DFT results

the study of adsorption in HSE06 (starting from r2SCAN's structures) run on gallium monoxide(1 1 0) slab (Imm2) finished: E_ad of F using HSE06 = 0.58 eV
r²SCAN run on lanthanum orthoantimonate (Cmc21), treated as non-magnetic finished: calculated energy gap = 2.99 eV
r2SCAN+U+rVV10 run on Mo7SeBr16Cl8 (Cm) finished: net magnetic moment μ = 0.00 μ_B/atom
r²SCAN run on Mo2PtP(1 1 0) slab (C2/m) finished: oxygen adsorption energy calculated with the r²SCAN functional = -0.97 eV